Calculated properties

At the transition-state theory on r2SCAN+rVV10 level, the reaction RuCp2 → Ru(C5H5)* + C5H5* (RuCp2 = bis(cyclopentadienyl)ruthenium) on hydroxylated monoclinic HfO2(-111), with 2.3 terminal OH and 2.3 bridging OH per nm² (1.31 nm² cell, gas at 10 Pa) (remark: this method missed its lab check on sticking probabilities; the adsorbed and transition states count from slightly different forms of the surface; with estimated vibrations) shows a log₁₀ of the Arrhenius prefactor for the surface reaction starting from the adsorbed state, in s⁻¹, at 250 °C of 12.5 and a lg(k/s⁻¹) for the reaction starting from the adsorbed state, 250 °C of -5.8.